{"compound": "Co5Ni2Ge4", "space_group": "P3m1", "system": "neutral Ni vacancy (14-fold site), 33-site supercell", "method": "PBEsol+DMFT", "largest long-lived d-shell local moment in the paramagnetic state [μB]": 0.929, "largest instantaneous d-shell magnetic moment [μB]": 1.622}
{"compound": "K2IrF6", "space_group": "P-3m1", "system": "neutral F interstitial, 27-atom cell", "method": "r²SCAN", "maximum host-atom displacement [angstrom]": 0.807}